First-principles data

the dissociative (e,2e) reaction of gas-phase SiH$_2$(AsH$_3$) leading to neutral SiH(AsH$_3$) and the H⁺ ion was studied in ωB97M-V//ωB97X-D3(BJ) (remark: not checked against measurements), where its 0 K thermochemical threshold energy equals 16.71 eV. Within B2GP-PLYP-D3(BJ)//ωB97X-D3(BJ), the gas-phase ion-pair formation e⁻ + NiCpH → NiCp⁺ + H⁻ + e⁻ (remark: not checked against measurements) is found to have a 0 K thermochemical threshold energy of 9.07 eV.